Compound  System  Functional  Remark  Result
freestanding (001)-oriented monoclinic HfO₂ (P21/c) thin film with a thickness of 6 cation layers  after adsorption of 2 HF per 26 Å² on each of the two surfaces  r2SCAN on r2SCAN+rVV10 geometries  not checked against measurements  surface formation energy (mean of both faces, relative to the crystal and free HF at 0 K) -0.8 J/m2; E_form from bulk monoclinic P21/c and free molecular HF at 0 K -216.9 meV per cation; reaction energy per HF taken up by the bare film (negative if exothermic) -2.105 eV
freestanding (1̄11)-oriented monoclinic ZrO₂ (P21/c) thin film with a thickness of 5 cation layers  1x2 slab supercell without adsorbates  one-shot HSE06 on r2SCAN+rVV10 orbitals and geometries  not checked against measurements  surface formation energy (mean of both faces) 1.0 J/m2; total energy relative to the bulk m-phase (P21/c) 288.9 meV per cation
freestanding (1̄11)-oriented monoclinic Hf₀.₅Zr₀.₅O₂ (P21/c) thin film with a thickness of 5 cation layers  hafnium and zirconium occupying alternate planes, 3 HCl added to each face of the 44 Å² cell  PBEsol on r2SCAN+rVV10 geometries  not checked against measurements  surface formation energy (mean of both faces, relative to the crystal and free HCl at 0 K) -0.3 J/m2; E_form from bulk monoclinic P21/c and free molecular HCl at 0 K -86.2 meV per cation; reaction energy per HCl taken up by the bare film (negative if exothermic) -1.318 eV